DFT results

Task: estimate the DFT-HSE06 result for orthorhombic Ca3CdO4 (Pmmn).
Answer: lattice thermal conductivity (LTC) along the highest-LTC direction, HSE06-BTE, 300 K 23.53 W/(m·K) and increase in lattice thermal conductivity on isotopic purification at room temperature (HSE06) 1.3 %

Task: estimate the DFT-r2SCAN result for rhombohedral Mg3MoO6(0001) (R3).
Answer: surface formation energy 0.97 J m⁻²

Task: estimate the DFT-r2SCAN result for tetragonal Ba4InBi4(110) (P42/nmc).
Answer: surface formation energy 0.29 J m⁻²

Task: estimate the DFT-r2SCAN result for cubic Hf3InN(211) (Pm-3m).
Answer: surface formation energy 1.67 J m⁻²